Simulation summary

Crystal; Symmetry; Case; Theory; Remark; Result
YRuSi; P-6m2; -; vdW-DF2; -; volume 21.0 Å³/atom
Mg2NiCu3; R-3m; -; EAM (force field); without LO-TO splitting; highest phonon wavenumber at q = 0 (without LO–TO splitting) 290 cm-1
NaRb2TlF6; R-3; -2.25% biaxial strain in the (0001) plane; GGA-PBEsol; -; static dielectric constant ε_0 11.0
WPtS3Te; P3m1, No. 156; -; rVV10; -; min. optical phonon freq. at Γ (imag. as negative) 23.22 cm-1
Y2ScInN4; P4/mmm; -1.5% biaxial strain in the (001) plane; HSEsol; -; computed smallest direct gap 0.905 eV
W3Ta8Mo; Immm; -; PET-OMAD-S (machine-learned potential); -; volume 16.8 Å³/atom
Bi4Se4I3Br; Cm, No. 8; -; HSE06+D3(BJ); -; bulk modulus 23 GPa
BaLiSn; P6_3/mmc, No. 194; -; GGA-PBEsol; -; "bulk resistivity × MFP, basal plane 25.08 10⁻¹⁶ Ω m²; ρ_0λ along c 10.90 10⁻¹⁶ Ω m²; polycrystalline Poisson's ratio ν (Hill average) 0.310; speed of sound (longitudinal, polycrystalline) 2.780 km s⁻¹; S-wave velocity of the polycrystalline material 1.459 km s⁻¹; Debye characteristic temperature from elastic data 155.0 K"